gas-phase fragmentation of precursor ion Fe(CO)$_3$(PF$_3$)⁺ to product ion Fe(CO)$_2$(PF$_3$)⁺ and neutral CO by ωB97M-V//ωB97X-D3(BJ) (remark: not checked against measurements; far from the other functionals; a ground state's spin is unsure) → energy change on dissociation at 0 K 0.89 eV